Calculated properties

With vdW-DF-C09, we obtain for a substitutional Au impurity at the Hg site (Au<sub>Hg</sub>) in Hg<sub>3</sub>AsS<sub>4</sub>Br (P6<sub>3</sub>mc) (1/12 substitution) (remark: doubtful: it includes the strain energy of another functional's geometry) a substitution energy of 1.91 eV.